Calculated properties

[G0W0 from r2SCAN] monoclinic CsTe4 (space group P21/c): calculated minimum direct G0W0 band gap without excitonic effects = 1.24 eV
[G0W0 from r2SCAN] monoclinic C6H5ON2Cl (space group P21/c): calculated minimum direct G0W0 band gap without excitonic effects = 6.69 eV
[G0W0 from r2SCAN] β-KSiH3 (space group Pnma): calculated minimum direct G0W0 band gap without excitonic effects = 4.22 eV
[G0W0 from r2SCAN] monoclinic Ti3SnO8 (space group P2): calculated minimum direct G0W0 band gap without excitonic effects = 4.39 eV
[G0W0 from r2SCAN] bixbyite In2O3: calculated minimum direct G0W0 band gap without excitonic effects = 2.92 eV
[G0W0 from r2SCAN] NaNdBr4 (space group P-1), gap: G0W0 (remark: 4f levels left out): calculated minimum direct G0W0 band gap without excitonic effects = 6.17 eV
[G0W0 from r2SCAN] tetragonal Sr3Ge2O7 (space group I4/mmm): calculated minimum direct G0W0 band gap without excitonic effects = 4.69 eV
[G0W0 from r2SCAN] rhombohedral ZnScGaO4 (space group R3m): calculated minimum direct G0W0 band gap without excitonic effects = 4.80 eV
[G0W0 from r2SCAN] orthorhombic ZnCrO4 (space group Cmcm): calculated minimum direct G0W0 band gap without excitonic effects = 3.86 eV
[G0W0 from r2SCAN] orthorhombic Ca3Ga4O9 (space group Cmm2): calculated minimum direct G0W0 band gap without excitonic effects = 5.38 eV